First-principles data

According to RPBE, atomic S adsorbed on bare CoSi2(111), ending in a Si-Co-Si trilayer (coverage of 0.91 × 10¹⁴ cm⁻²) (remark: a bond of the surface opens) has a shortest S-Si bond length between adsorbate and surface of 2.35 Å. At the vdW-DF2 level, atomic S adsorbed on bare NiSi(010), in the setting Pnma, whose b is the shortest axis (coverage 0.89 per nm²) (remark: the thin slab distorts; the surface is metastable, as it has a lower form; a bond of the surface opens) shows a shortest S-Si bond length between adsorbate and surface of 2.26 Å.